At the PBEsol level, a lead-on-tantalum substitution (PbTa) (next to 8 Nb) in Nb5Ta4 (#164) (1 in every 16 substituted) shows a D(E) averaged from about 0.4 eV below to about 0.4 eV above EF of 1.238 states/eV per atom. At the HSE06+D3 level, a sheet of Li2TeI6 (#148) (2L) shows an electron affinity (EA) of 4.1 eV. At the HSE06 level, Ga3PtSc2YGe2 (#38) shows a calculated band gap of 0.0 eV. At the r2SCAN level, a nickel-on-copper substitution (NiCu) in Ga2CuAuO4 (#187) (1 in every 4 substituted) shows a unit-cell parameter a of 2.981 Å, a lattice constant c of 11.89 Å, an average nearest-neighbor distance at the 2-coordinate dopant site of 1.866 Å and a ΔV_atom/V_atom of -0.202 %. According to r2SCAN+SOC, a neutral carbon-site vacancy (VC) in TaTi3C (#12) (simulation box of 30 atoms) has a D(E) averaged from about 0.4 eV below to about 0.4 eV above EF of 0.955 states/eV per atom. According to LDA, a neutral gallium-site vacancy (VGa) (site 1 of 2) in ordered In0.25Ga0.75N (#25) (32-atom supercell, referenced to the pure elements) (remark: doubtful: it includes the strain energy of another functional's geometry) has an energy of formation of 8.2 eV. According to PBEsol, CdCuAgSiTe4 (#82) has an elastic tensor component C13 of 44.49 GPa, an elastic tensor component C33 of 64.73 GPa, an elastic tensor component C44 of 25.94 GPa and a Voigt-Reuss-Hill Poisson ratio ν_VRH of 0.339. At the r2SCAN level, ordered LaTe0.5Se0.25S0.25 (#10) shows a unit-cell parameter a of 7.612 Å, a b lattice parameter of 4.383 Å and a lattice constant c of 7.747 Å. According to SevenNet-l3i5+D3(BJ) (machine-learned potential), Ca4BiSb3Se8F4 (I4mm) has a volume of 22 Å³/atom. According to HSE06, a chlorine-on-boron substitution (ClB) in tetragonal dichromium boride (1 in every 8 substituted) has a D(E) averaged from about 0.4 eV below to about 0.4 eV above EF of 0.498 states/eV per atom. According to r2SCAN, a lanthanum-on-barium substitution (LaBa) (10-fold site) in Al5Ba4 (#194) (1 in every 16 substituted) has an energy of substitution of 0.1 eV. At the PBEsol level, the (110) surface of V2NiCu (P4/mmm) (8.8 Å film) shows a surface formation energy of 2.7 J/m^2. At the HSE03 level, the (110) surface plane of Ag5ScY4 (#123) (t_film = 5.0 Å) shows an E_vac − EF of 3.2 eV. According to r2SCAN+SOC, the (010) surface of Y2CuAl3 (Cm) (8.9 Å film) (remark: doubtful) has a D(E) averaged from about 0.2 eV below to about 0.2 eV above EF of 0.601 states/eV per atom. According to PBEsol, a neutral molybdenum-site vacancy (v_Mo) (site 3 of 3) in ordered VW2.5Mo2.5 (#12) (simulation box of 36 atoms) has a D(E) averaged from about 0.4 eV below to about 0.4 eV above EF of 0.590 states/eV per atom. According to HSE06, a (110) film of Au5La4Ca (approx. thickness: 10 Å, orientation: {110} (parent cubic basis), substitution: Sr for outermost Ca) has a calculated band gap of 0.0 eV. At the PBEsol level, PtFeHf2Sb2 (#122) (remark: doubtful) shows an effective mass of electrons of 1.83 m0. According to mBEEF, ZnAg2Cu4Ni (#123) (remark: doubtful: it includes the strain energy of another functional's geometry) has an energy relative to the composition-weighted average of NiCu6Zn and NiAg6Zn in their P4/mmm forms of 58.35 meV atom⁻¹. At the HSE06@PBE level, the (010) surface of KO3I (P21/m) (6.4 Å film) shows an electron affinity (EA) of 2.3 eV. According to HISS, the (11-20) surface plane of InBaLiCl6 (#149) (t_film = 9.9 Å) has a calculated smallest direct gap of 5.266 eV. At the r2SCAN level, Cu8V3Nb (#12) shows a formation energy per atom of 0.1 eV per atom. At the HSE06 level, a cadmium-on-gallium substitution (CdGa) in Al4GaAg3La2 (#115) (1 in every 4 substituted) shows a D(E) averaged from about 0.4 eV below to about 0.4 eV above EF of 0.393 states/eV per atom. At the rVV10 level, Ru3Ta (#194) shows a formation energy per atom of -0.2 eV per atom. According to PBEsol, CoFe2YC (#123) has a D(E) averaged from about 0.4 eV below to about 0.4 eV above EF of 0.969 states/eV per atom, a spin polarization near the Fermi level of -37.78 % and a highest spin magnetic moment among all atomic sites of 0.868 μ_B.